Computed values

| Formula | Space group | System | Theory | Remark | Result |
|---|---|---|---|---|---|
| SrNiF6 | R-3m, #166 | Sr-site Na | r2SCAN with HSE06 band edges | further charges may be stable | ZPL of the conduction-band-to-defect transition (initial charge state 0) 2.69 eV; structural relaxation energy after a defect of charge 0 captures an electron 0.79 eV; average phonon energy for electron capture in charge state 0 44 meV; lower bound on the Huang–Rhys factor S for electron capture in charge state 0 17.9; classical nonradiative multiphonon (NMP) barrier for electron capture in charge state 0 1.16 eV; vertical emission energy for radiative electron capture by the 0 state 1.91 eV |
| Cu2MgSnTe4 | I-4, #82 | Sn on the Mg site | r2SCAN+rVV10 with HSE06 band edges | further charges may be stable | emission FWHM at room temperature for electron capture in charge state +2 0.21 eV |
| γ-CuMoO4 | P-1 | (01-1) surface, ending in 3 O over 3 Mo, from the bulk band edges | DFT-HSE06 | - | EA 5.3 eV |
| Cu0.875Ag0.125AlTe2 | I-42d, #122 | random solid solution | r2SCAN+rVV10 | - | ΔE_mix 3.1 meV per atom; regular solution parameter Ω 0.112 eV per shared site; ρ 5.32 g/cm³; volume in excess of the Vegard's law prediction 0.0 % |
| (100) Sr5Sn2P6 surface | Pbam, #55 | terminated by a half layer of Sr over P, from the bulk band edges | r2SCAN+rVV10 | - | E_vac − E_VBM 3.0 eV |
| (010) CuTiSn2S5 surface | Cmc21, #36 | terminated by S over S and Cu | r2SCAN+rVV10 | - | electron work function 4.5 eV |
| wolframite-type ScTaO4 | P2/c, #13 | interstitial H atom, at the chemical potential limit most favorable to the defect | r2SCAN with HSE06 band edges | further charges may be stable | E_form at the VBM (q = +1) -2.36 eV; E_form at the VBM (q = -1) 6.94 eV |
| RbCuO | I4/mmm, #139 | neutral Cu vacancy, Cu-rich limit | DFT-r2SCAN | - | formation energy E_f 1.4 eV |
| rhombohedral YOF | R-3m, #166 | diffusion of interstitial Br, 1+ charge state | DFT-HSE06 | - | migration barrier for 3D diffusion 1.97 eV |
| (0001) Dy5Tl3 surface | P63/mcm, #193 | terminated by a half layer of Dy over Dy3Tl3 | DFT-r2SCAN | - | azimuthally averaged tensile surface stress 0.2 N/m |
| Ir | - | Ag as a dilute alloying solute | DFT-r2SCAN | it replaces Ir | heat of solution with respect to the pure elemental solute 1.55 eV; dissolution enthalpy under solute-saturated conditions 1.55 eV; ΔV 2.3 Å³ per solute atom; strongest solute–vacancy binding energy among neighboring sites 0.08 eV |
| monoclinic HfO2 | - | O-site F next to Hf-site Sn | PBE0 | - | pair binding energy ((F_O–Sn_Hf)[+1] from F_O[+1] + Sn_Hf[0], positive means attraction) 0.09 eV; pair binding energy ((F_O–Sn_Hf)[-1] from F_O[+1] + Sn_Hf[-2], positive means attraction) 0.89 eV |